Computed values

Si, complex of O at an interstitial site and H at an interstitial site (Oᵢ–Hᵢ), overall spin moment 0 μB when the defect charge is +1, 1 μB when it is 0
functional: HISS
remark: one charge is never the lowest (negative U); from an extrapolated curve; such barriers missed their lab check, and real ones can be far lower
classical activation energy for electron capture at charge +1, from the CC diagram: 0.12 eV

4H-SiC (P6₃mc), W at an interstitial site (Wᵢ), overall spin moment 1 μB when the defect charge is +1, 0 μB when it is 0
functional: HSE
remark: from an extrapolated curve; such barriers missed their lab check, and real ones can be far lower
classical hole-capture energy barrier from the crossing of the configuration-coordinate curves, initial charge 0: 1.59 eV

β-Si₃N₄, Rh substitutional on Si (Rh_{Si}), N↑ − N↓ equivalent to 3 μB at q = -2 and 2 μB at q = -3, higher-lying local minimum at q = -3
functional: r²SCAN
remark: a lower electronic state was found; one charge is never the lowest (negative U); one vibration describes it poorly; such barriers missed their lab check, and real ones can be far lower
classical activation energy for electron capture at charge -2, from the CC diagram: 0.00 eV

beta-Ga₂O₃, N substitutional on O (N_{O}), O site, CN = 3 (Ga), d_avg = 1.91 Å, M = 1 μB (q = +2), 0 μB (q = +1), metastable at q = +1
functional: HISS
remark: the host also self-traps holes; such barriers missed their lab check, and real ones can be far lower
classical hole-capture energy barrier from the crossing of the configuration-coordinate curves, initial charge +1: 0.10 eV
ΔE_b for h⁺ capture (Marcus), initial charge state +1: 0.12 eV

quartz (SiO₂) (P3₂21), P substitutional on Si (P_{Si}), overall spin moment 0 μB when the defect charge is +1, 1 μB when it is 0
functional: r²SCAN
remark: one charge is never the lowest (negative U); from an extrapolated curve; such barriers missed their lab check, and real ones can be far lower
classical activation energy for electron capture at charge +1, from the CC diagram: 0.51 eV
Marcus barrier height for electron trapping at the defect with charge +1: 0.43 eV
ΔE_b for h⁺ capture (Marcus), initial charge state 0: 0.18 eV

monoclinic ZrO₂ (P2₁/c), S substitutional on O (S_{O}), O site, CN = 3 (Zr), d_avg = 2.09 Å, M = 1 μB (q = +3), 0 μB (q = +2), metastable at q = +2
functional: r²SCAN
remark: it has rearranged away from the named sites; one charge is never the lowest (negative U); the host also self-traps holes; such barriers missed their lab check, and real ones can be far lower
classical hole-capture energy barrier from the crossing of the configuration-coordinate curves, initial charge +2: 0.05 eV
ΔE_b for h⁺ capture (Marcus), initial charge state +2: 0.06 eV

α-Al₂O₃ (R3̄c), P substitutional on Al (P_{Al}), overall spin moment 0 μB when the defect charge is +2, 1 μB when it is +1
functional: DD-r2SCAN
remark: one charge is never the lowest (negative U); the carrier changes its orbital on the way; from an extrapolated curve; such barriers missed their lab check, and real ones can be far lower
classical activation energy for electron capture at charge +2, from the CC diagram: 0.04 eV

bixbyite In₂O₃ (Ia3̄), interstitial O (Oᵢ), overall spin moment 1 μB when the defect charge is +1, 0 μB when it is 0
functional: DD-r2SCAN
remark: such barriers missed their lab check, and real ones can be far lower
classical activation energy for electron capture at charge +1, from the CC diagram: 0.03 eV
Marcus barrier height for electron trapping at the defect with charge +1: 0.07 eV

m-HfO₂, Co substitutional on Hf (Co_{Hf}), N↑ − N↓ equivalent to 3 μB at q = +2 and 2 μB at q = +1, higher-lying local minimum at q = +2
functional: r²SCAN
remark: the same atoms are lower as another defect; the spin is unsure; one charge would lose its carrier to a band; the host also self-traps holes; from an extrapolated curve; such barriers missed their lab check, and real ones can be far lower
classical hole-capture energy barrier from the crossing of the configuration-coordinate curves, initial charge +1: 0.26 eV
ΔE_b for h⁺ capture (Marcus), initial charge state +1: 0.25 eV

InGaZnO₄ (P2/m), N substitutional on O (N_{O}), cation-ordered structure, O site coordinated by 3 In + 1 Zn, average distance 2.12 Å, total magnetic moment 1 μB for q = +4 and 2 μB for q = +3, metastable configuration for q = +3
functional: HISS
remark: it has rearranged away from the named sites; one charge is never the lowest (negative U); an unsure charge correction; from an extrapolated curve; such barriers missed their lab check, and real ones can be far lower
classical activation energy for electron capture at charge +4, from the CC diagram: 0.00 eV
Marcus barrier height for electron trapping at the defect with charge +4: 0.01 eV
ΔE_b for h⁺ capture (Marcus), initial charge state +3: 0.91 eV

GaN, Na substitutional on Ga (Na_{Ga}), overall spin moment 1 μB when the defect charge is -1, 0 μB when it is -2
functional: DD-r2SCAN
remark: such barriers missed their lab check, and real ones can be far lower
classical activation energy for electron capture at charge -1, from the CC diagram: 0.77 eV
Marcus barrier height for electron trapping at the defect with charge -1: 0.98 eV
ΔE_b for h⁺ capture (Marcus), initial charge state -2: 0.35 eV

GaAs, complex of a vacancy on the As sublattice and a Si substitutional on Ga (V_{As}–Si_{Ga}), overall spin moment 0 μB when the defect charge is 0, 1 μB when it is -1
functional: HSE
remark: the same atoms are lower as another defect; one vibration describes it poorly; such barriers missed their lab check, and real ones can be far lower
classical activation energy for electron capture at charge 0, from the CC diagram: 0.04 eV
Marcus barrier height for electron trapping at the defect with charge 0: 0.02 eV

ZnO, potassium atom occupying a zinc lattice site, total magnetic moment 1 μB for q = 0 and 0 μB for q = -1
functional: DD-r2SCAN
remark: such barriers missed their lab check, and real ones can be far lower
classical activation energy for electron capture at charge 0, from the CC diagram: 0.42 eV

Ge, Sb–vacancy pair (V_{Ge}–Sb_{Ge}), overall spin moment 1 μB when the defect charge is 0, 2 μB when it is -1
functional: HISS
remark: the spin is unsure; the carrier changes its orbital on the way; from an extrapolated curve; such barriers missed their lab check, and real ones can be far lower
classical activation energy for electron capture at charge 0, from the CC diagram: 1.42 eV
classical hole-capture energy barrier from the crossing of the configuration-coordinate curves, initial charge -1: 0.09 eV

zinc-blende Si₀.₅Ge₀.₅, Pt substitutional on Si (Pt_{Si}), ordered alloy, total magnetic moment 1 μB for q = -1 and 0 μB for q = -2
functional: HSE
remark: the same atoms are lower as another defect; the spin is unsure; from an extrapolated curve; such barriers missed their lab check, and real ones can be far lower
classical hole-capture energy barrier from the crossing of the configuration-coordinate curves, initial charge -2: 1.22 eV

AlN, Ca substitutional on Al (Ca_{Al}), overall spin moment 1 μB when the defect charge is 0, 0 μB when it is -1
functional: HISS
remark: from an extrapolated curve; such barriers missed their lab check, and real ones can be far lower
classical hole-capture energy barrier from the crossing of the configuration-coordinate curves, initial charge -1: 0.10 eV

HfZrO4 (Pc), vacancy of O, on the O site with 2 Hf + 2 Zr neighbours at a mean 2.19 Å, net spin 0 μB at charge 0 and 1 μB at charge -1, in a metastable form at charge 0
functional: DD-r2SCAN
remark: from an extrapolated curve; such barriers missed their lab check, and real ones can be far lower
classical activation energy for electron capture at charge 0, from the CC diagram: 0.00 eV